Computed values

- monoclinic HfO2 [P21/c], interstitial N next to interstitial N, charge -1, spin 1/2, about Ci symmetry, nucleus: O with 4 Hf at 2.15 to 2.26 Å, 4.54 Å from the atom with the most spin, mean of 2 alike: r2SCAN on HSE06 geometries quadrupole coupling eQVzz/h of ¹⁷O -0.77 MHz, net spin on the atom (in its Voronoi cell) 0.003 electrons
- α-quartz SiO2 [P3221], As on Si's site next to N on O's site, charge -1, spin 1/2, about C1 symmetry, nucleus: O with 1 Si at 1.60 Å and 1 As at 1.95 Å, 1.95 Å from the atom with the most spin: DD-PBE0 on HSE06 geometries (remark: this charge is never the stable one; the sign means little, as η is near 1) quadrupole coupling eQVzz/h of ¹⁷O -4.91 MHz
- α-Al₂O₃ [R3̄c], aluminum-site vacancy, charge +3, spin 2, about C1 symmetry, nucleus: O with 3 Al at 1.84 to 1.94 Å, 2.73 Å from the atom with the most spin: r2SCAN on HSE06 geometries (remark: a lower, rearranged state exists; the state is in doubt; the ground state is unsure) quadrupole coupling eQVzz/h of ¹⁷O -9.39 MHz, net spin on the atom (in its Voronoi cell) 0.631 electrons